First-principles data

formula & symmetry & case & functional & remark & result \\
\hline
NbN & P-6m2 & Cd migration by the vacancy mechanism, on Nb's site, paired with a vacancy of Nb, rich limits set by the pure elements or spontaneous vacancies, ignoring other compounds & r2SCAN meta-GGA & this method missed its lab check; diffusion in real samples may be far faster & Nb-rich activation energy for diffusion via equilibrium vacancies 6.18 eV; N-rich activation energy for diffusion via equilibrium vacancies 3.52 eV \\
Os & P63/mmc & vacancy-mediated migration of Re, on the Os sublattice, in a pair with one Os vacancy & PBEsol on r²SCAN geometries & the same calculation in r2SCAN missed its lab check on differences between solutes & intrinsic diffusion activation energy (equilibrium vacancies) 6.78 eV; diffusion activation energy at constant vacancy concentration 3.30 eV \\
NbSi2 & P6222 & vacancy-mediated migration of Ni, Si-site species + V_Si pair, chemical-potential range cut off by elemental precipitation or spontaneous vacancies, stability against other compounds not imposed & PBEsol on r²SCAN geometries & the same calculation in r2SCAN missed its lab check; diffusion in real samples may be far faster & Nb-rich activation energy for diffusion via equilibrium vacancies 2.63 eV; Si-rich activation energy for diffusion via equilibrium vacancies 3.62 eV \\
Ti2AlN & P63/mmc & vacancy-mediated migration of Sn, on the Al sublattice, in a pair with one Al vacancy & PBEsol on r²SCAN geometries & the same calculation in r2SCAN missed its lab check; diffusion in real samples may be far faster & equilibrium-vacancy diffusion activation energy with μ_Al set to bulk Al 3.66 eV \\
TiC & Fm-3m & vacancy-mediated migration of Li, Ti-site species + V_Ti pair, chemical-potential range cut off by elemental precipitation or spontaneous vacancies, stability against other compounds not imposed & PBEsol on r²SCAN geometries & the same calculation in r2SCAN missed its lab check; a lower path may be missing; diffusion in real samples may be far faster & Ti-rich activation energy for diffusion via equilibrium vacancies 8.39 eV; C-rich activation energy for diffusion via equilibrium vacancies 7.72 eV \\
PtAl2 & Fm-3m & vacancy-mediated migration of Nb, Al-site species + V_Al pair, chemical-potential range cut off by elemental precipitation or spontaneous vacancies, stability against other compounds not imposed & optB86b-vdW on r²SCAN geometries & the same calculation in r2SCAN missed its lab check; diffusion in real samples may be far faster & Pt-rich activation energy for diffusion via equilibrium vacancies 2.05 eV; Al-rich activation energy for diffusion via equilibrium vacancies 3.38 eV \\
TiSi & Pnma & vacancy-mediated migration of Bi, replacing silicon, paired with a silicon vacancy, axes b < c < a, rich limits from the pure elements or spontaneous vacancy formation, competing compounds not considered & RPBE on r²SCAN geometries & the same calculation in r2SCAN missed its lab check; an upper bound; diffusion in real samples may be far faster & Ti-rich activation energy for diffusion via equilibrium vacancies 3.28 eV; Si-rich activation energy for diffusion via equilibrium vacancies 4.76 eV \\
TaN & P-62m & vacancy-mediated migration of Os, Ta-site species + V_Ta pair, chemical-potential range cut off by elemental precipitation or spontaneous vacancies, stability against other compounds not imposed & optB86b-vdW on r²SCAN geometries & the same calculation in r2SCAN missed its lab check; may not be converged with the cell's size; diffusion in real samples may be far faster & Ta-rich activation energy for diffusion via equilibrium vacancies 6.19 eV; N-rich activation energy for diffusion via equilibrium vacancies 3.51 eV \\
TiSi2 & Cmcm & vacancy-mediated migration of Rh, on the Ti site, paired with a V_Ti, axes a < c < b, rich limits from the pure elements or spontaneous vacancy formation, competing phases ignored & optB86b-vdW on r²SCAN geometries & the same calculation in r2SCAN missed its lab check; diffusion in real samples may be far faster & Ti-rich activation energy for diffusion via equilibrium vacancies 6.68 eV; Si-rich activation energy for diffusion via equilibrium vacancies 4.99 eV \\
OsAl & Pm-3m & vacancy-mediated migration of In, Os-site species + V_Os pair, chemical-potential range cut off by elemental precipitation or spontaneous vacancies, stability against other compounds not imposed & r2SCAN meta-GGA & this method missed its lab check; an upper bound; diffusion in real samples may be far faster & Os-rich activation energy for diffusion via equilibrium vacancies 4.27 eV; Al-rich activation energy for diffusion via equilibrium vacancies 3.39 eV \\
HfC & Fm-3m & vacancy-mediated migration of Y, Hf-site species + V_Hf pair, chemical-potential range cut off by elemental precipitation or spontaneous vacancies, stability against other compounds not imposed & r2SCAN meta-GGA & this method missed its lab check; a lower path may be missing; diffusion in real samples may be far faster & Hf-rich activation energy for diffusion via equilibrium vacancies 12.74 eV; C-rich activation energy for diffusion via equilibrium vacancies 11.30 eV \\
ScAl & Pm-3m & vacancy-mediated migration of Y, Sc-site species + V_Sc pair, chemical-potential range cut off by elemental precipitation or spontaneous vacancies, stability against other compounds not imposed & PBEsol on r²SCAN geometries & the same calculation in r2SCAN missed its lab check; the whole cell distorts, so it may depend on the cell's size; an upper bound; diffusion in real samples may be far faster & Sc-rich activation energy for diffusion via equilibrium vacancies 2.87 eV; Al-rich activation energy for diffusion via equilibrium vacancies 1.94 eV \\
RuSi & Pm-3m & vacancy-mediated migration of Zn, Si-site species + V_Si pair, chemical-potential range cut off by elemental precipitation or spontaneous vacancies, stability against other compounds not imposed & PBEsol on r²SCAN geometries & the same calculation in r2SCAN missed its lab check; may not be converged with the cell's size; diffusion in real samples may be far faster & Ru-rich activation energy for diffusion via equilibrium vacancies 2.21 eV; Si-rich activation energy for diffusion via equilibrium vacancies 3.13 eV \\
WC & P-6m2 & vacancy-mediated migration of Ir, W-site species + V_W pair, chemical-potential range cut off by elemental precipitation or spontaneous vacancies, stability against other compounds not imposed & RPBE on r²SCAN geometries & the same calculation in r2SCAN missed its lab check; diffusion in real samples may be far faster & W-rich activation energy for diffusion via equilibrium vacancies 9.46 eV; C-rich activation energy for diffusion via equilibrium vacancies 9.06 eV \\
Mo2C & Pbcn & vacancy-mediated migration of Ir, on the Mo site, paired with a V_Mo, axes a < c < b, rich limits from the pure elements or spontaneous vacancy formation, competing phases ignored & RPBE on r²SCAN geometries & the same calculation in r2SCAN missed its lab check; diffusion in real samples may be far faster & Mo-rich activation energy for diffusion via equilibrium vacancies 4.66 eV; C-rich activation energy for diffusion via equilibrium vacancies 4.39 eV \\
Ni3Si & Pm-3m & vacancy-mediated migration of Cr, Ni-site species + V_Ni pair, chemical-potential range cut off by elemental precipitation or spontaneous vacancies, stability against other compounds not imposed & r2SCAN meta-GGA & this method missed its lab check; an upper bound; diffusion in real samples may be far faster & Ni-rich activation energy for diffusion via equilibrium vacancies 2.60 eV; Si-rich activation energy for diffusion via equilibrium vacancies 2.02 eV \\
TiTaN2 & I41/amd & vacancy-mediated migration of Be, ordered alloy, substitutional on the N site, paired with a N vacancy & RPBE on r²SCAN geometries & the same calculation in r2SCAN missed its lab check; diffusion in real samples may be far faster & Q with thermal equilibrium vacancies (relative to N2) 3.44 eV \\
V2AlC & P63/mmc & Au migration by the vacancy mechanism, on Al's site, paired with a vacancy of Al & optB86b-vdW on r²SCAN geometries & the same calculation in r2SCAN missed its lab check; diffusion in real samples may be far faster & equilibrium-vacancy diffusion activation energy with μ_Al set to bulk Al 3.58 eV \\
HfN & Fm-3m & vacancy-mediated migration of K, Hf-site species + V_Hf pair, chemical-potential range cut off by elemental precipitation or spontaneous vacancies, stability against other compounds not imposed & optB86b-vdW on r²SCAN geometries & the same calculation in r2SCAN missed its lab check; diffusion in real samples may be far faster & Hf-rich activation energy for diffusion via equilibrium vacancies 6.10 eV; N-rich activation energy for diffusion via equilibrium vacancies 4.44 eV \\
MoP & P-6m2 & vacancy-mediated migration of Na, Mo-site species + V_Mo pair, chemical-potential range cut off by elemental precipitation or spontaneous vacancies, stability against other compounds not imposed & RPBE on r²SCAN geometries & the same calculation in r2SCAN missed its lab check; a structure wasn't relaxed in its final electronic state; diffusion in real samples may be far faster & Mo-rich activation energy for diffusion via equilibrium vacancies 5.58 eV; P-rich activation energy for diffusion via equilibrium vacancies 4.32 eV \\
Nb4N3 & I4/mmm & vacancy-mediated migration of Na, Nb-site species + V_Nb pair, chemical-potential range cut off by elemental precipitation or spontaneous vacancies, stability against other compounds not imposed & RPBE on r²SCAN geometries & the same calculation in r2SCAN missed its lab check; diffusion in real samples may be far faster & Nb-rich activation energy for diffusion via equilibrium vacancies 4.75 eV; N-rich activation energy for diffusion via equilibrium vacancies 3.38 eV \\
RuTi & Pm-3m & vacancy-mediated migration of La, starting pair La_Ru–V_Ru, lowest pair with La at Ti's site, elemental or spontaneous-vacancy rich limits, no competing compounds & r2SCAN meta-GGA & this method missed its lab check; a structure wasn't relaxed in its final electronic state; may not be converged with the cell's size; an upper bound; diffusion in real samples may be far faster & Ru-rich activation energy for diffusion via equilibrium vacancies 6.08 eV; Ti-rich activation energy for diffusion via equilibrium vacancies 4.39 eV \\
Pd2Si & P-62m & vacancy-mediated migration of Sn, Pd-site species + V_Pd pair, chemical-potential range cut off by elemental precipitation or spontaneous vacancies, stability against other compounds not imposed & RPBE on r²SCAN geometries & the same calculation in r2SCAN missed its lab check; an upper bound; diffusion in real samples may be far faster & Pd-rich activation energy for diffusion via equilibrium vacancies 2.33 eV; Si-rich activation energy for diffusion via equilibrium vacancies 1.34 eV \\
Ti5Si3 & P63/mcm & vacancy-mediated migration of Ca, Ti-site species + V_Ti pair, chemical-potential range cut off by elemental precipitation or spontaneous vacancies, stability against other compounds not imposed & RPBE on r²SCAN geometries & the same calculation in r2SCAN missed its lab check; an upper bound; diffusion in real samples may be far faster & Ti-rich activation energy for diffusion via equilibrium vacancies 5.18 eV; Si-rich activation energy for diffusion via equilibrium vacancies 3.98 eV \\